Calculated properties

Calculations on orthorhombic LiNb3O8 (lithium triniobate) [No. 63] with HSE06 yield an electronic dielectric constant of 3.64, a refractive index (RI) of 1.91, a Δn of 0.208, a reflectivity below the band gap of 0.098 and an α_e of 19.4 Å³ per formula unit.

With r2SCAN, we obtain for tetragonal WGe2 (tungsten digermanide) [No. 139] (T/K = 300) (remark: metallic, and in good metals electrons carry most of the heat; the lattice part leaves out scattering by electrons, so may be too high) an electronic part of the thermal conductivity at 300 K derived from the electrical resistivity via the W–F law of 27 W m-1 K-1, a lattice thermal conductivity along the a axis of 16 W m-1 K-1, a phonon thermal conductivity along b of 16 W m-1 K-1 and a lattice thermal conductivity along the c axis of 18 W m-1 K-1.

Calculations on holes in trigonal ScAgBaF6 [No. 163] with r2SCAN+SOC (remark: The holes are so heavy that they may hop rather than move in bands, which the calculation assumes) yield a maximum PF/τ at 300 K of 0.90 ×10¹⁰ W/(m K² s), a maximum PF/τ at 600 K of 0.63 ×10¹⁰ W/(m K² s) and a maximum PF/τ at 900 K of 0.45 ×10¹⁰ W/(m K² s).

With r2SCAN, we obtain for chalcopyrite Ga2AsP a pressure dependence ∂ν_i/∂P of the highest-frequency vibration of 6.3 cm-1/GPa, a Grüneisen constant of the highest-frequency vibration of 1.37, a minimum of −∂ln ω_i/∂ln V over modes with ω_i ≥ 50 cm-1 of -0.8 and a volumetric elastic modulus of 80 GPa.

Calculations on hexagonal AlSc2 [No. 194] with r2SCAN yield an average linear thermal expansion coefficient at 100 K of 6.4 10⁻⁶/K, an average linear thermal expansion coefficient at 200 K of 9.7 10⁻⁶/K, an average linear thermal expansion coefficient at 300 K of 10.7 10⁻⁶/K, an average linear thermal expansion coefficient at 400 K of 11.0 10⁻⁶/K, an average linear thermal expansion coefficient at 500 K of 11.2 10⁻⁶/K and an average linear thermal expansion coefficient at 700 K of 11.4 10⁻⁶/K.

With r2SCAN, we obtain for rhombohedral YCaAsSe [No. 160] a refractive index for light polarized perpendicular to the c axis of 2.944 and an index of refraction for c-polarized light of 2.738.

With r2SCAN+U, we obtain for O 1s in rutile molybdenum dioxide [No. 136] a binding energy with respect to E_F of 529.27 eV.

With r2SCAN+SOC, we obtain for tetragonal Ga2ZnSiAs4 [No. 121] an undoped Seebeck coefficient at 600 K of -507 uV/K and an undoped Seebeck coefficient at 900 K of -327 uV/K.